crystal & method & surface energy per unit area [J m⁻²] \\
\hline
half-Heusler YPtSb(110) surface & r2SCAN+rVV10 & 1.45 \\